DFT results

Compound & Symmetry & System & Method & Remark & Result & experimental value \\
\hline
La2PtAl3 intermetallic & R-3m & pressure: 1 GPa & r2SCAN & - & lattice parameter along the a axis 5.654 angstrom; c 13.61 angstrom; calculated density 7.326 g/cc; average nearest-neighbour interatomic distance 2.956 angstrom; shortest bond length from La to its first coordination sphere 3.281 angstrom; longest center-to-vertex distance in the La coordination polyhedron 3.463 angstrom & - \\
W2Mo2Ge3Si5 & P4mm & - & r2SCAN & - & ab-plane electron-phonon resistivity at 300 K 19.58 μΩ-cm; phonon-limited electrical resistivity ρc at 300 K 13.04 μΩ-cm; e-ph coupling constant 0.090; electron mean free path (EMFP) at 300 K 36.08 nm & - \\
TaRhNi4 intermetallic & F-43m & - & SevenNet-0 (machine-learned potential) & without LO-TO splitting & maximum zone-center phonon frequency (no LO-TO splitting) 406 cm-1 & - \\
AgCNS & Pnnm & -1.5% biaxial strain in the (001) plane & r2SCAN & - & strain energy per atom 0.893 meV per atom; average in-plane stress (tensile positive) -0.475 GPa & - \\
Be3HgS3Se & P3m1 & - & PBEsol & - & hole effective mass mh* harmonically averaged over directions 0.608 m_0; VRH shear modulus G 41.16 GPa; VRH-averaged elastic modulus E 105.0 GPa; c11 124.6 GPa; c12 47.61 GPa & - \\
WC-type niobium(III) nitride & P-6m2 & (10-10) biaxial strain, ε = -1% & PBEsol & - & c 2.828 angstrom; calculated density 8.447 g/cc; average nearest-neighbour interatomic distance 2.201 angstrom; shortest bond length from Nb to its first coordination sphere 2.201 angstrom; longest center-to-vertex distance in the Nb coordination polyhedron 2.211 angstrom; strain perpendicular to the (10-10) plane 0.630 % & unstrained NbN (WC type, P-6m2): a = 2.95, c = 2.772 Å (N-deficient, NbN0.80-NbN0.90); unstrained NbN (hexagonal): density 8.43 g/cm³ \\
perovskite Ti3AlC & - & - & BEEF-vdW & - & volume per atom 14.6 Å3/atom & - \\
B19 TiPt & Pmma & (001) biaxial strain, ε = -2% & PBEsol & - & computed band gap Eg 0.00 eV & - \\
Zr2RuIn intermetallic & P4/mmm & - & PBEsol+SOC & - & computed band gap Eg 0.00 eV & - \\
NbMoSSe3 & P3m1 & - & HSE06+D3(BJ) & - & density of states within about 0.2 eV of the Fermi energy 0.349 states/eV per atom; VRH shear modulus G 42.68 GPa; VRH-averaged elastic modulus E 105.3 GPa; c11 200.1 GPa; c12 57.99 GPa; c13 13.50 GPa & - \\
Si3Ge & Fm-3m & - & LDA & - & volume per atom 15.2 Å3/atom & - \\
titanium tantalum germanide (TiTaGe) & P4/nmm & - & mBEEF & - & density of states within about 0.4 eV of the Fermi energy 0.559 states/eV per atom & - \\
BeHgMg2S4 & R3m & - & r2SCAN & - & computed band gap Eg 1.74 eV & - \\
magnesium selenide & R3m & - & SCAN & - & ΔE relative to the ZB phase -3.85 meV per atom & - \\
scandium zinc tin oxide (Sc2ZnSnO6) & R3 & uniaxial [0001] strain of +1% & PBEsol & - & lowest zone-center optical phonon frequency (negative if imaginary) 105.4 cm-1; average ε∞ 4.751; n_avg (long-wavelength limit, mean over directions) 2.180; birefringence Δn (ne − no) -0.047 & - \\
BaCaFe intermetallic & P21/m & - & PBEsol & without LO-TO splitting & maximum zone-center phonon frequency (no LO-TO splitting) 185 cm-1 & - \\
Mg2ZnO3 & Cc & +2.4% biaxial strain in the (001) plane, other dimensions held & PBEsol & - & lowest zone-center optical phonon frequency (negative if imaginary) 119.7 cm-1; average ε∞ 3.603; n_avg (long-wavelength limit, mean over directions) 1.898 & - \\
scandium sulfide (Sc2S) & I4/mmm & - & optB86b-vdW & - & volume per atom 17.3 Å3/atom & - \\
Al3PO7 & R3m & - & BEEF-vdW & - & hole effective mass mh* harmonically averaged over directions 3.029 m_0; VRH shear modulus G 86.79 GPa; VRH-averaged elastic modulus E 222.2 GPa; c11 283.5 GPa; c12 104.8 GPa; c13 106.5 GPa & - \\
Cs2Na2SIBr & I4mm & - & HSE06 & - & computed minimum direct energy gap 3.235 eV & - \\
Ba3HfZr2O9 & P-3m1 & +3.38% shear strain between [0001] and [11-20] & r2SCAN & - & strain energy per atom 5.854 meV per atom; shear stress σs 3.759 GPa & - \\
Mg5ZnO6 & P-4m2 & at 1.5 GPa & rigid-ion Morse (force field) & - & volume per atom 14.7 Å3/atom & - \\
Gd3As2Bi & P-3m1 & - & HISS & - & computed band gap Eg 0.00 eV & - \\
tetragonal CHN & - & - & rVV10 & - & lowest zone-center optical phonon frequency (negative if imaginary) 215.4 cm-1 & - \\